DFT results

| Formula | Case | Theory | Remark | Result |
|---|---|---|---|---|
| Cu_Al defect in the topmost plane of the Al-terminated (100) surface of RuAl | - | BEEF-vdW on rescaled rev-vdW-DF2 geometries | the same calculation in rev-vdW-DF2 missed its lab check on pure metals | substitutional energy of Cu at the Al site (μ_Cu and μ_Al from the pure solids) 1.25 eV; E_segr from a like site at 5.8 Å depth to this site (negative if exothermic) -1.11 eV |
| clean Ru(0001) | trimethylaluminium adsorbed on a full inhibitor layer of acetic acid (bound by AcOH → C2H3O2* + ½ H2; 7.6 per nm²), less one molecule per cell,, 1.57 nm² cell, gas at 10 Pa | transition-state theory on r2SCAN+rVV10 | not checked against measurements; the inhibitors move aside, over an unknown barrier; with estimated vibrations | log10 of the fractional coverage of physisorbed or chemisorbed intact molecules in equilibrium with the gas at 250 °C, not counting reactions -7.2 |